First-principles data

| Formula | Space group | System | Theory | Remark | Surface energy γ [J/m^2] |
|---|---|---|---|---|---|
| Sm4RhSn4 | Pnma | (010) surface | DFT (r2SCAN) | - | 0.96 |
| ScYS3(013) slab | Fddd, No. 70 | - | DFT (r2SCAN) | - | 0.56 |
| SF8(112) slab | C2/c, No. 15 | - | DFT (r2SCAN) | - | 0.02 |
| NbMnLa2O6(10-1) slab | P2_1/c, No. 14 | - | DFT (r2SCAN) | - | 1.02 |
| CdIr5NiMgB2(30-1) slab | P2/m, No. 10 | spin-restricted | DFT (r2SCAN) | - | 2.03 |
| WFr3AsSe3(011) slab | Pnma, No. 62 | - | DFT (r2SCAN) | - | 0.16 |
| NbKSe2(10-11) slab | R3m, No. 160 | - | r2SCAN+rVV10 | may be polar | 0.79 |
| Sb(N3)3 | P-1 | (001) surface | r2SCAN+rVV10 | - | 0.23 |
| VO2F(210) slab | P2_1/c, No. 14 | - | r2SCAN+rVV10 | - | 0.32 |
| Zn8Hg7GdPSe8S7(201) slab | Cm, No. 8 | - | r2SCAN+rVV10 | - | 0.51 |
| NiPb15S32(22-1) slab | C2, No. 5 | spin-restricted | DFT (r2SCAN) | - | 0.24 |
| Zn8Be8Ge15RuN32(101) slab | P-4, No. 81 | - | DFT (r2SCAN) | - | 1.99 |